DFT results

A Zn atom (bonded to 4 O; to 5 O without the defect; 2.43 Å from the defect) at an O vacancy (charge 0; the missing O was bonded to 1 In and 3 Zn; nearest metals In at 1.2 Å, Zn at 2.0 Å, Zn at 2.4 Å, Zn at 2.8 Å and Zn at 3.3 Å) in amorphous mixed oxide of indium, gallium and zinc in the atomic proportions 3:1:1 was studied in DFT (r2SCAN) (remark: such values missed their lab check; a learned potential made the glass), where its ⁶⁷Zn NQCC (C_Q) equals 24.5 MHz and its EFG asymmetry parameter η equals 0.47.
Within DFT (PBEsol), fluorine interstitial at the Σ5 (310)[001] symmetric tilt GB in RuAl (CsCl structure type) (Γ = 1/0.84 atoms/nm²) (remark: not checked against measurements) is found to have an E_seg at the most stable site, relative to a bulk RuAl interstitial site (negative = bound) of -2.66 eV.
Within scalar-relativistic r²SCAN, a pair of neutral Y and Cs atoms in vacuum (most stable electronic state found, plus sign indicates excess positive charge on the Cs side) is found to have a dipole moment at a separation of 0.8 Å of 1.57 D, a dipole moment at a separation of 0.9 Å of 2.57 D, a dipole moment at a separation of 1 Å of 2.86 D, a dipole moment at a separation of 1.1 Å of 2.68 D, a dipole moment at a separation of 1.2 Å of 1.55 D and a dipole moment at a separation of 1.3 Å of 0.55 D.
the first transition state in the aqueous cleavage of the Si-N bond of Si(NH2)3-NHSi(OH)3 (a cluster model of silicon nitride) by water (3 further explicit waters, in pure water, associative path; at this point: Si-O forms and H transfer) was studied in ωB97M-V/SMD//B3LYP-D4, where its Wiberg bond index of the Si–N bond to the leaving group equals 0.77, its IAO partial charge of the central Si equals 1.73 e, its IAO atomic charge on the departing N atom equals -1.23 e and its Wiberg index for the partially formed Si-O bond equals 0.19.